At the SG4 level, the (100) face of HfTi2Ga2 [#127] (7.2 Å thick layer) shows a density of states within about 0.2 eV of the Fermi level of 1.263 states/eV per atom. According to r²SCAN, the (001) face of HfAuIn [#63] (6.8 Å thick layer) has a density of states within about 0.2 eV of the Fermi level of 0.607 states/eV per atom. At the r2SCAN+SOC level, Ta3W2Mo [#10] shows a density of states within about 0.2 eV of the Fermi level of 0.728 states/eV per atom. At the vdW-DF2 level, the (001) face of Sc3GeTe2 [#70] (18.0 Å thick layer) shows a density of states within about 0.2 eV of the Fermi level of 0.531 states/eV per atom. At the r2SCAN-L level, a (11-20) film of TiZnGa (about 8 Å thick) shows a density of states within about 0.2 eV of the Fermi level of 0.660 states/eV per atom. According to GGA-PBEsol, the (100) face of YZn2Ga2 [#129] (6.1 Å thick layer) (remark: doubtful: the cells may differ in a second way, such as a distortion that only some of them made, so their differences needn't come from the stated change) has a density of states within about 0.2 eV of the Fermi level of 0.346 states/eV per atom. At the r2SCAN+SOC level, the (001) surface of PdAu2Cu2Zn2 [C2/m] (6.3 Å film) shows a density of states within about 0.2 eV of the Fermi level of 0.346 states/eV per atom. According to HSE, the (100) face of V10Mo [#12] (15.9 Å thick layer) has a density of states within about 0.2 eV of the Fermi level of 0.902 states/eV per atom. According to HISS, a (100)-oriented film of ScCoC2 (≈12 Å thick, Co → Ni substitution at the outermost Co sites) has a density of states within about 0.2 eV of the Fermi level of 0.228 states/eV per atom. At the HISS+SOC level, IrPt [#129] shows a density of states within about 0.2 eV of the Fermi level of 0.682 states/eV per atom and a mean Fermi velocity of 6.147 10⁵ m/s. At the MS-B86bl level, Mg3La3Pd2In [#189] shows a density of states within about 0.2 eV of the Fermi level of 0.633 states/eV per atom. At the HSE12s level, the (100) surface of LaAuAl [Imm2] (6.9 Å film) shows a density of states within about 0.2 eV of the Fermi level of 0.649 states/eV per atom. According to GGA-PBEsol, Zr3Ni4Si2 [P-62m] has a density of states within about 0.2 eV of the Fermi level of 0.903 states/eV per atom, a shear modulus (Hill average) of 70.70 GPa, a Young's modulus (Hill average) of 186.8 GPa, an elastic constant C11 of 255.0 GPa, an elastic constant C12 of 105.3 GPa and an elastic constant C13 of 157.7 GPa. According to r²SCAN, BiAs3 [#166] (remark: doubtful: it relaxed to a cell whose proportions differ from the given one's by over 8%) has a density of states within about 0.2 eV of the Fermi level of 0.112 states/eV per atom. According to GGA-PBEsol, MgZr2Au3 [#123] has a density of states within about 0.2 eV of the Fermi level of 0.731 states/eV per atom. At the HSE level, the (110) face of Pd4NiAl5 [#123] (4.2 Å thick layer) shows a density of states within about 0.2 eV of the Fermi level of 0.412 states/eV per atom.